First-principles data

When Hf2Pd2Sn (P4/mbm, no. 127) is calculated with DFT-r2SCAN, the CIELAB lightness L* is 79, the color coordinate a* is 0.00, the b* is 1 and the CIELAB chroma is 1. We ran DFT-r2SCAN on Sr2Pd3Ga4Si (P-4m2, no. 115) and found that its CIELAB lightness L* is 85, its color coordinate a* is -6, its b* is 9 and its CIELAB chroma is 11. We ran DFT-r2SCAN on CrB4 (chromium tetraboride) (Immm, no. 71) and found that its CIELAB lightness L* is 73, its color coordinate a* is 0.00, its b* is -1 and its CIELAB chroma is 1. When La2Rh2Cu (Immm, no. 71) is calculated with DFT-r2SCAN, the CIELAB lightness L* is 76, the color coordinate a* is 1, the b* is 0.00 and the CIELAB chroma is 1. We ran DFT-r2SCAN on Mg5InGa (P4/mmm) and found that its CIELAB lightness L* is 89, its color coordinate a* is 3, its b* is -2 and its CIELAB chroma is 4. When Y3Pd12In (P4/mmm, no. 123) is calculated with DFT-r2SCAN, the CIELAB lightness L* is 77, the color coordinate a* is -1, the b* is -4 and the CIELAB chroma is 4. When La2RuIr3Ge4 (P-4m2, no. 115) is calculated with DFT-r2SCAN, the CIELAB lightness L* is 76, the color coordinate a* is -2, the b* is 5 and the CIELAB chroma is 5. When BaPtGa3 (I4mm, no. 107) is calculated with DFT-r2SCAN, the CIELAB lightness L* is 85, the color coordinate a* is -4, the b* is 13 and the CIELAB chroma is 14. We ran DFT-r2SCAN on Hf4AuInC2 (P-6m2, no. 187) and found that its CIELAB lightness L* is 74, its color coordinate a* is -2, its b* is 7 and its CIELAB chroma is 7. When HfRhCu2 (I4/mmm, no. 139) is calculated with DFT-r2SCAN, the CIELAB lightness L* is 76, the color coordinate a* is 0.00, the b* is -3 and the CIELAB chroma is 3. We ran DFT-r2SCAN on Fe5CoPt2 (I4/mmm, no. 139) and found that its CIELAB lightness L* is 80, its color coordinate a* is 2, its b* is 2 and its CIELAB chroma is 3. We ran DFT-r2SCAN on Ni7ZnP2 (I4/mmm, no. 139) and found that its CIELAB lightness L* is 81, its color coordinate a* is 0.00, its b* is 4 and its CIELAB chroma is 4.